Calculated properties

According to AMSET without the carriers' screening of phonons (r²SCAN's bands fitted to HSE06's, with spin-orbit coupling), tetragonal Ag2GeMgS4 (I-42m) (temperature: 900, bands: hse06, carriers: holes, doping: 19) has a Seebeck coefficient with 10¹⁹ holes per cm³ at 900 K by AMSET of 568 μV/K, a peak power factor with holes at 900 K by AMSET of 8.9 μW/(cm K²), a peak power factor with holes at 900 K by AMSET along the best axis of 11.0 μW/(cm K²), a ratio of the best axis's peak power factor with holes at 900 K by AMSET to the worst axis's at that doping of 2.2 and a peak figure of merit with holes at 900 K for an assumed lattice of 0.59. At the r2SCAN meta-GGA level, tetragonal CoRhSi4 (I41/amd) shows a formation energy of -0.45 eV/atom. At the a fit to the RPA's screening (on r²SCAN's bands) level, LiMgAlF6 (P312) shows an inverse range of the screening of 1.54 Å⁻¹. According to r2SCAN meta-GGA, Nd2PdPtO5 (P41) has a bulk modulus of 156 GPa.